lutetium nickel borocarbide (I4/mmm, No. 139)
functional: PBE
density of states within about 0.2 eV of the Fermi level: 0.490 states/eV per atom

hafnium(III) nitride(10-10) (P63/mmc, No. 194), thickness t = 5.4 Å
functional: vdW-DF-C09
density of states within about 0.2 eV of the Fermi level: 0.294 states/eV per atom